DFT results

| Crystal | Symmetry | System | Functional | Remark | Defect formation enthalpy ΔH$_{f}$ [eV] |
|---|---|---|---|---|---|
| TaRuCoGa | F$\bar{4}$3m, No. 216 | neutral Co on the Ga site, 32-site supercell, all Δμ = 0 relative to the elemental phases | MACE-MPA-0 (machine-learned potential) | - | 1.55 |
| Sc$_{3}$Ru$_{4}$Si | P4/mmm, No. 123 | neutral Ru on the Si site, 32-site supercell, all Δμ = 0 relative to the elemental phases | PET-OMAD-S (machine-learned potential) | - | 2.48 |
| Cd$_{2}$HgZnS$_{4}$ | I$\bar{4}$, No. 82 | neutral S self-interstitial, 32-site supercell, all Δμ = 0 relative to the elemental phases | r²SCAN | - | 1.59 |
| WIr$_{7}$ | Fm$\bar{3}$m, No. 225 | neutral Ir on the W site, tungsten-rich, 32 atoms/cell | PET-OMAD-S (machine-learned potential) | - | 1.12 |
| Sr4GeTeI2 | P2/m | neutral I vacancy (site 1 of 2), 32-atom cell, from the pure elements | GGA-PBEsol | - | 3.58 |
| YNiGa | Pnma, No. 62 | neutral vacancy on the Ga sublattice, 24-site supercell, all Δμ = 0 relative to the elemental phases | GGA-PBEsol | - | 2.42 |
| In$_{3}$Al$_{5}$PAs$_{7}$ | Cm, No. 8 | neutral P self-interstitial, 48-site supercell, all Δμ = 0 relative to the elemental phases | GGA-PBEsol | - | 2.24 |
| BiGaO$_{3}$ | Pmc2$_{1}$, No. 26 | neutral vacancy on the O sublattice (site 1 of 3), 30-site supercell, all Δμ = 0 relative to the elemental phases | r²SCAN | - | 4.61 |
| Zr$_{5}$Sb$_{3}$ | P6$_{3}$/mcm, No. 193 | neutral Sb self-interstitial, antimony-rich, 48 atoms/cell | AM05 | doubtful: it includes the strain energy of another functional's geometry | -2.10 |
| Sr$_{2}$MnTe$_{2}$F$_{2}$ | P$\bar{4}$m2, No. 115 | neutral vacancy on the Sr sublattice, 28-site supercell, all Δμ = 0 relative to the elemental phases | mBEEF | doubtful: it includes the strain energy of another functional's geometry | 5.80 |
| Mg$_{2}$YSnN | P4/mmm, No. 123 | neutral Sn on the Y site, 30-site supercell, all Δμ = 0 relative to the elemental phases | r2SCAN+SOC | - | 4.59 |
| Ti$_{2}$Ir$_{3}$Pt$_{3}$ | Pmmm, No. 47 | neutral Ir on the Pt site (next to 6 Ir, 2 Pt and 4 Ti), 32-site supercell, all Δμ = 0 relative to the elemental phases | HSE | doubtful: it includes the strain energy of another functional's geometry | -0.04 |
| Sr$_{2}$Pt$_{4}$Ga$_{3}$As | C222, No. 21 | neutral Pt self-interstitial, 30-site supercell, all Δμ = 0 relative to the elemental phases | r²SCAN | - | 1.06 |
| NbW$_{4}$S$_{10}$ | Cm, No. 8 | neutral vacancy on the S sublattice (site 6 of 10), 30-site supercell, all Δμ = 0 relative to the elemental phases | r2SCAN-L | doubtful: it includes the strain energy of another functional's geometry | 2.98 |
| Cs2Pt3S4 | Fmmm | neutral Pt-on-S antisite, 36-atom cell, from the pure elements | optB88-vdW | doubtful: it includes the strain energy of another functional's geometry | 2.89 |
| Zr$_{10}$NiSnSb$_{4}$ | C2, No. 5 | neutral Sn on the Zr site (6-fold site), 32-site supercell, all Δμ = 0 relative to the elemental phases | r2SCAN-L | doubtful: it includes the strain energy of another functional's geometry | 1.62 |